DFT results

When Rb2BaThSe4 [No. 10] is calculated with r²SCAN+rVV10, the barium electric field gradient (Vzz) is 7.37 ×10²¹ V/m², the asymmetry parameter of the electric field gradient at Ba is 0.83, the modulus of the barium nuclear quadrupole coupling e²Qq/h is 42.0 MHz, the highest Ba NQR frequency is 23.3 MHz, the thorium electric field gradient (Vzz) is 19.1 ×10²¹ V/m² and the asymmetry parameter of the electric field gradient at Th is 0.97.

When Ag2ZnNiF6 [No. 2] is calculated with r²SCAN+U, the nickel electric field gradient (Vzz) is -0.097 ×10²¹ V/m², the asymmetry parameter of the electric field gradient at Ni is 0.97, the modulus of the nickel nuclear quadrupole coupling e²Qq/h is 0.380 MHz and the highest Ni NQR frequency is 0.218 MHz.

When ordered Zr1.5Ti0.5Pd [No. 65] is calculated with r²SCAN, the titanium electric field gradient (Vzz) is -3.03 ×10²¹ V/m², the asymmetry parameter of the electric field gradient at Ti is 0.82, the modulus of the titanium nuclear quadrupole coupling e²Qq/h is 18.1 MHz, the highest Ti NQR frequency is 3.60 MHz, the palladium electric field gradient (Vzz) is 6.13 ×10²¹ V/m² and the asymmetry parameter of the electric field gradient at Pd is 0.44.

We ran r²SCAN on PbSc2NpO8 [No. 65] and found that its lead electric field gradient (Vzz) is -32.3 ×10²¹ V/m², its asymmetry parameter of the electric field gradient at Pb is 0.55, its scandium electric field gradient (Vzz) is 2.69 ×10²¹ V/m², its asymmetry parameter of the electric field gradient at Sc is 0.44, its modulus of the scandium nuclear quadrupole coupling e²Qq/h is 14.3 MHz and its highest Sc NQR frequency is 3.01 MHz.

We ran r²SCAN on TiNbMoGa [P4mm] and found that its titanium electric field gradient (Vzz) is -1.02 ×10²¹ V/m², its asymmetry parameter of the electric field gradient at Ti is 0.00, its modulus of the titanium nuclear quadrupole coupling e²Qq/h is 6.07 MHz, its highest Ti NQR frequency is 1.30 MHz, its niobium electric field gradient (Vzz) is -1.41 ×10²¹ V/m² and its asymmetry parameter of the electric field gradient at Nb is 0.00.

We ran r²SCAN on HfZrCu3 [No. 63] and found that its hafnium electric field gradient (Vzz) is -4.78 ×10²¹ V/m², its asymmetry parameter of the electric field gradient at Hf is 0.70, its modulus of the hafnium nuclear quadrupole coupling e²Qq/h is 389 MHz, its highest Hf NQR frequency is 79.1 MHz, its zirconium electric field gradient (Vzz) is 2.97 ×10²¹ V/m² and its asymmetry parameter of the electric field gradient at Zr is 0.33.

We ran r²SCAN on Sc3Cu4Ge4 [No. 71] and found that its copper electric field gradient (Vzz) is -1.53 ×10²¹ V/m², its asymmetry parameter of the electric field gradient at Cu is 0.70, its modulus of the copper nuclear quadrupole coupling e²Qq/h is 8.12 MHz and its highest Cu NQR frequency is 4.38 MHz.

We ran r²SCAN on Sr2Ni4ZnSb3 [P-4m2] and found that its strontium electric field gradient (Vzz) is 0.53 ×10²¹ V/m², its asymmetry parameter of the electric field gradient at Sr is 0.69, its modulus of the strontium nuclear quadrupole coupling e²Qq/h is 3.88 MHz, its highest Sr NQR frequency is 0.620 MHz, its zinc electric field gradient (Vzz) is 2.99 ×10²¹ V/m² and its asymmetry parameter of the electric field gradient at Zn is 0.00.

We ran r²SCAN on Na2ZnPtO4 [No. 10] and found that its zinc electric field gradient (Vzz) is 6.14 ×10²¹ V/m², its asymmetry parameter of the electric field gradient at Zn is 0.15, its modulus of the zinc nuclear quadrupole coupling e²Qq/h is 18.1 MHz and its highest Zn NQR frequency is 5.41 MHz.

We ran r²SCAN on TiRu6Ga5 [No. 65] and found that its titanium electric field gradient (Vzz) is -0.02 ×10²¹ V/m².

When Y4NS2 [No. 166] is calculated with r²SCAN, the nitrogen electric field gradient (Vzz) is -0.28 ×10²¹ V/m², the asymmetry parameter of the electric field gradient at N is 0.00, the modulus of the nitrogen nuclear quadrupole coupling e²Qq/h is 0.137 MHz, the highest N NQR frequency is 0.103 MHz, the sulfur electric field gradient (Vzz) is 1.17 ×10²¹ V/m² and the asymmetry parameter of the electric field gradient at S is 0.00.

We ran r²SCAN+U on BaCuFeCmO5 [P4mm] and found that its barium electric field gradient (Vzz) is 8.49 ×10²¹ V/m², its asymmetry parameter of the electric field gradient at Ba is 0.03, its modulus of the barium nuclear quadrupole coupling e²Qq/h is 48.4 MHz, its highest Ba NQR frequency is 24.2 MHz, its copper electric field gradient (Vzz) is -11.3 ×10²¹ V/m² and its asymmetry parameter of the electric field gradient at Cu is 0.00.

We ran r²SCAN+U on CuCrRuO6 [No. 9] and found that its copper electric field gradient (Vzz) is -16.8 ×10²¹ V/m², its asymmetry parameter of the electric field gradient at Cu is 0.19, its modulus of the copper nuclear quadrupole coupling e²Qq/h is 89.5 MHz, its highest Cu NQR frequency is 45.0 MHz, its chromium electric field gradient (Vzz) is -3.52 ×10²¹ V/m² and its asymmetry parameter of the electric field gradient at Cr is 0.15.

When La2Au7Al12 [No. 147] is calculated with r²SCAN, the lanthanum electric field gradient (Vzz) is -8.77 ×10²¹ V/m², the asymmetry parameter of the electric field gradient at La is 0.00, the modulus of the lanthanum nuclear quadrupole coupling e²Qq/h is 43.7 MHz and the highest La NQR frequency is 9.36 MHz.

When DyReB4 [No. 55] is calculated with r²SCAN, the rhenium electric field gradient (Vzz) is 9.26 ×10²¹ V/m², the asymmetry parameter of the electric field gradient at Re is 0.46, the modulus of the rhenium nuclear quadrupole coupling e²Qq/h is 434 MHz and the highest Re NQR frequency is 125 MHz.

We ran r²SCAN on Ba2LuReO6 [Fm-3m] and found that its barium electric field gradient (Vzz) is -0.14 ×10²¹ V/m², its asymmetry parameter of the electric field gradient at Ba is 0.08, its modulus of the barium nuclear quadrupole coupling e²Qq/h is 0.790 MHz, its highest Ba NQR frequency is 0.395 MHz, its lutetium electric field gradient (Vzz) is -0.52 ×10²¹ V/m² and its asymmetry parameter of the electric field gradient at Lu is 0.06.

We ran r²SCAN on CaLaGaGe [Amm2] and found that its calcium electric field gradient (Vzz) is -1.26 ×10²¹ V/m², its asymmetry parameter of the electric field gradient at Ca is 0.15, its modulus of the calcium nuclear quadrupole coupling e²Qq/h is 1.24 MHz, its highest Ca NQR frequency is 0.265 MHz, its lanthanum electric field gradient (Vzz) is 1.84 ×10²¹ V/m² and its asymmetry parameter of the electric field gradient at La is 0.52.

When YScAl4 [F-43m] is calculated with r²SCAN, the yttrium electric field gradient (Vzz) is 0.00 ×10²¹ V/m², the scandium electric field gradient (Vzz) is 0.00 ×10²¹ V/m², the aluminum electric field gradient (Vzz) is 0.87 ×10²¹ V/m², the asymmetry parameter of the electric field gradient at Al is 0.00, the modulus of the aluminum nuclear quadrupole coupling e²Qq/h is 3.07 MHz and the highest Al NQR frequency is 0.922 MHz.

We ran r²SCAN on K2Dy4Cu4Se9 [C2/m] and found that its potassium electric field gradient (Vzz) is -0.84 ×10²¹ V/m², its asymmetry parameter of the electric field gradient at K is 0.00, its modulus of the potassium nuclear quadrupole coupling e²Qq/h is 1.22 MHz and its highest K NQR frequency is 0.612 MHz.

We ran r²SCAN+U on K2NaPuF8 [No. 139] and found that its potassium electric field gradient (Vzz) is -2.61 ×10²¹ V/m², its asymmetry parameter of the electric field gradient at K is 0.00, its modulus of the potassium nuclear quadrupole coupling e²Qq/h is 3.80 MHz, its highest K NQR frequency is 1.90 MHz, its sodium electric field gradient (Vzz) is 0.55 ×10²¹ V/m² and its asymmetry parameter of the electric field gradient at Na is 0.00.

We ran r²SCAN on Pt5InP [No. 123] and found that its indium electric field gradient (Vzz) is 2.34 ×10²¹ V/m², its asymmetry parameter of the electric field gradient at In is 0.00, its modulus of the indium nuclear quadrupole coupling e²Qq/h is 43.7 MHz, its highest In NQR frequency is 7.28 MHz, its phosphorus electric field gradient (Vzz) is 0.80 ×10²¹ V/m² and its asymmetry parameter of the electric field gradient at P is 0.00.

When Sr2AgGeSi2 [No. 69] is calculated with r²SCAN, the silicon electric field gradient (Vzz) is 1.84 ×10²¹ V/m² and the asymmetry parameter of the electric field gradient at Si is 0.41.

We ran r²SCAN on Fe5Ni2Pt [No. 139] and found that its nickel electric field gradient (Vzz) is -0.76 ×10²¹ V/m², its asymmetry parameter of the electric field gradient at Ni is 0.00, its modulus of the nickel nuclear quadrupole coupling e²Qq/h is 2.96 MHz and its highest Ni NQR frequency is 1.48 MHz.

When SrAl2Ge2 [P-3m1] is calculated with r²SCAN, the strontium electric field gradient (Vzz) is -1.20 ×10²¹ V/m², the asymmetry parameter of the electric field gradient at Sr is 0.00, the modulus of the strontium nuclear quadrupole coupling e²Qq/h is 8.82 MHz, the highest Sr NQR frequency is 1.47 MHz, the aluminum electric field gradient (Vzz) is 0.16 ×10²¹ V/m² and the asymmetry parameter of the electric field gradient at Al is 0.00.